Computed values

trigonal BaAlAs2O8 in P-3m1
functional: DFT-r2SCAN
ρ_calc: 4.136 g/cm3
average nearest-neighbour interatomic distance: 1.791 angstrom
a-axis length: 5.310 angstrom
c-axis length: 7.268 angstrom

monoclinic CdAl4SbAsP2Se in Pm
functional: DFT-HSE06
ρ_calc: 3.867 g/cm3
average nearest-neighbour interatomic distance: 2.436 angstrom
a-axis length: 7.035 angstrom
lattice parameter b: 4.057 angstrom
c-axis length: 16.95 angstrom
β angle of the conventional unit cell: 97.92 °